DFT results

compound & symmetry & functional & result \\
\hline
NH$_{4}$NaPO$_{3}$F·H$_{2}$O & Pc & r2SCAN+rVV10 & hole eff. mass (12° from c) 13 m₀; effective mass of holes in the b direction 37 m₀ \\
CaNi$_{5}$Sc$_{4}$ & P4/mmm & DFT-r2SCAN & Im ε$_{inter}$ at ħω = 0.5 eV 82; Im ε$_{inter}$ at ħω = 0.75 eV 33; Im ε$_{inter}$ at ħω = 1 eV 20; Im ε$_{inter}$ at ħω = 1.25 eV 12; Im ε$_{inter}$ at ħω = 1.5 eV 8.7; Im ε$_{inter}$ at ħω = 2 eV 7.0 \\